DFT-r2SCAN predicts that MnPt9Cu2 (space group P4/mmm) has a mean Mn Bader volume of 9.4 Å^3, a mean Pt Bader volume of 16.2 Å^3 and a mean Cu Bader volume of 9.9 Å^3.
DFT-r2SCAN gives SrMgGa3 (space group Cmcm) a mean Sr Bader volume of 19.7 Å^3, a mean Mg Bader volume of 9.0 Å^3 and a mean Ga Bader volume of 29.4 Å^3.
DFT-r2SCAN gives Hf3Ta3FeGa2 (space group P-62m) a mean Hf Bader volume of 15.3 Å^3, a mean Ta Bader volume of 18.8 Å^3, a mean Fe Bader volume of 16.4 Å^3 and a mean Ga Bader volume of 20.4 Å^3.
DFT-r2SCAN gives HfTaSb (space group I4/mmm) a mean Hf Bader volume of 16.3 Å^3, a mean Ta Bader volume of 17.9 Å^3 and a mean Sb Bader volume of 28.1 Å^3.
DFT-r2SCAN gives Ca2Pt3Ga4Sn (space group P-4m2) a mean Ca Bader volume of 14.0 Å^3, a mean Pt Bader volume of 27.1 Å^3, a mean Ga Bader volume of 16.1 Å^3 and a mean Sn Bader volume of 22.6 Å^3.
DFT-r2SCAN gives Cu2Au3Ga2 (space group C2/m) a mean Cu Bader volume of 12.1 Å^3, a mean Au Bader volume of 19.3 Å^3 and a mean Ga Bader volume of 13.2 Å^3.
r2SCAN+U+rVV10 gives Bi2CuF12 (space group P-1) a mean Bi Bader volume of 11.8 Å^3, a mean Cu Bader volume of 8.6 Å^3 and a mean F Bader volume of 13.9 Å^3.
DFT-r2SCAN predicts that SrNi6Ga12 (space group R-3m) has a mean Sr Bader volume of 19.2 Å^3, a mean Ni Bader volume of 14.1 Å^3 and a mean Ga Bader volume of 15.5 Å^3.
DFT-r2SCAN predicts that Ag7SeS3 (space group Cm) has a mean Ag Bader volume of 19.6 Å^3, a mean Se Bader volume of 25.2 Å^3 and a mean S Bader volume of 21.6 Å^3.
r2SCAN+rVV10 predicts that Cs2PdBr2Cl2 (space group Cmmm) has a mean Cs Bader volume of 37.6 Å^3, a mean Pd Bader volume of 24.7 Å^3, a mean Br Bader volume of 39.0 Å^3 and a mean Cl Bader volume of 31.8 Å^3.
DFT-r2SCAN gives magnesium tantalate (space group Pmn21) a mean Mg Bader volume of 4.8 Å^3, a mean Ta Bader volume of 9.0 Å^3 and a mean O Bader volume of 13.8 Å^3.
r2SCAN+rVV10 gives SrCa2Br6 (space group C2/m) a mean Sr Bader volume of 19.3 Å^3, a mean Ca Bader volume of 13.9 Å^3 and a mean Br Bader volume of 41.8 Å^3.
DFT-r2SCAN gives VPd5Pt2 (space group Pbam) a mean V Bader volume of 9.5 Å^3, a mean Pd Bader volume of 14.7 Å^3 and a mean Pt Bader volume of 17.4 Å^3.
r2SCAN+rVV10 gives Cs2Pa2USe6 (space group C2/m) a mean Cs Bader volume of 38.9 Å^3, a mean Pa Bader volume of 22.4 Å^3, a mean U Bader volume of 22.7 Å^3 and a mean Se Bader volume of 38.0 Å^3.
r2SCAN+rVV10 gives KAuBr4 (space group P21/c) a mean K Bader volume of 21.5 Å^3, a mean Au Bader volume of 22.5 Å^3 and a mean Br Bader volume of 35.6 Å^3.
r2SCAN+U predicts that LaMn3Ga4O12 (space group Im-3) has a mean La Bader volume of 15.9 Å^3, a mean Mn Bader volume of 8.9 Å^3, a mean Ga Bader volume of 6.8 Å^3 and a mean O Bader volume of 11.2 Å^3.
DFT-r2SCAN predicts that SrPd8P2 (space group C2/m) has a mean Sr Bader volume of 17.0 Å^3, a mean Pd Bader volume of 16.8 Å^3 and a mean P Bader volume of 13.7 Å^3.
DFT-r2SCAN gives ReTeS (space group F-43m) a mean Re Bader volume of 14.9 Å^3, a mean Te Bader volume of 28.9 Å^3 and a mean S Bader volume of 21.2 Å^3.
DFT-r2SCAN gives DyNi4Au (space group F-43m) a mean Dy Bader volume of 13.9 Å^3, a mean Ni Bader volume of 12.2 Å^3 and a mean Au Bader volume of 19.6 Å^3.
DFT-r2SCAN predicts that MgIrGa (space group I212121) has a mean Mg Bader volume of 5.9 Å^3, a mean Ir Bader volume of 26.5 Å^3 and a mean Ga Bader volume of 15.4 Å^3.
DFT-r2SCAN gives Zr2NiPdCu2Ga2 (space group P-4m2) a mean Zr Bader volume of 13.3 Å^3, a mean Ni Bader volume of 15.2 Å^3, a mean Pd Bader volume of 19.1 Å^3, a mean Cu Bader volume of 14.3 Å^3 and a mean Ga Bader volume of 15.3 Å^3.
DFT-r2SCAN predicts that Y3Mg2Pd2 (space group Cmmm) has a mean Y Bader volume of 20.6 Å^3, a mean Mg Bader volume of 26.0 Å^3 and a mean Pd Bader volume of 28.7 Å^3.
r2SCAN+U predicts that Bi2NiSbO8 (space group Cmmm) has a mean Bi Bader volume of 13.7 Å^3, a mean Ni Bader volume of 9.6 Å^3, a mean Sb Bader volume of 9.4 Å^3 and a mean O Bader volume of 13.3 Å^3.
r2SCAN+rVV10 predicts that PbHgNpBr6 (space group P-31c) has a mean Pb Bader volume of 25.8 Å^3, a mean Hg Bader volume of 41.2 Å^3, a mean Np Bader volume of 19.9 Å^3 and a mean Br Bader volume of 41.3 Å^3.
DFT-r2SCAN predicts that BaCa2YPd (space group P4/mmm) has a mean Ba Bader volume of 43.5 Å^3, a mean Ca Bader volume of 20.2 Å^3, a mean Y Bader volume of 44.1 Å^3 and a mean Pd Bader volume of 59.8 Å^3.
DFT-r2SCAN gives BaNd2ZnS5 (space group I4/mcm) a mean Ba Bader volume of 26.3 Å^3, a mean Nd Bader volume of 18.5 Å^3, a mean Zn Bader volume of 12.3 Å^3 and a mean S Bader volume of 27.4 Å^3.
r2SCAN+U predicts that MgFeSi2O6 (space group C2/c) has a mean Mg Bader volume of 5.0 Å^3, a mean Fe Bader volume of 9.5 Å^3, a mean Si Bader volume of 2.8 Å^3 and a mean O Bader volume of 15.2 Å^3.
DFT-r2SCAN gives Y3Cu2Ga (space group P-3m1) a mean Y Bader volume of 16.8 Å^3, a mean Cu Bader volume of 24.8 Å^3 and a mean Ga Bader volume of 29.1 Å^3.
DFT-r2SCAN predicts that La3Rh2Ge4 (space group C2/m) has a mean La Bader volume of 22.4 Å^3, a mean Rh Bader volume of 24.1 Å^3 and a mean Ge Bader volume of 22.6 Å^3.
DFT-r2SCAN predicts that Ti8Rh7Al15 (space group Imm2) has a mean Ti Bader volume of 11.2 Å^3, a mean Rh Bader volume of 31.0 Å^3 and a mean Al Bader volume of 9.5 Å^3.
r2SCAN+rVV10 gives VTe4At (space group P-1) a mean V Bader volume of 11.0 Å^3, a mean Te Bader volume of 35.6 Å^3 and a mean At Bader volume of 46.4 Å^3.
r2SCAN+rVV10 gives ordered Hg0.5Cd0.5Se (space group Pmn21) a mean Hg Bader volume of 27.2 Å^3, a mean Cd Bader volume of 22.2 Å^3 and a mean Se Bader volume of 32.7 Å^3.